Calculated properties

Co2 K2 O3 (space group C2/m, no. 12) by r2SCAN -> density 3.37 g/cm³, energy above competing phases 111 meV/atom, cohesive energy 4.07 eV/atom
Ta3 V1 (space group Pmm2, no. 25) by r2SCAN -> density 14.36 g/cm³, energy above competing phases 42 meV/atom, cohesive energy 7.15 eV/atom, states at Fermi level 0.73 per eV per atom
Cr1 Ge1 Ti1 (space group I4/mmm, no. 139) by r2SCAN -> density 6.27 g/cm³, energy above competing phases 14 meV/atom, cohesive energy 4.46 eV/atom, states at Fermi level 0.51 per eV per atom
Cu1 Ni2 O3 (space group Ama2, no. 40) by r²SCAN+U -> density 6.75 g/cm³, energy above competing phases 46 meV/atom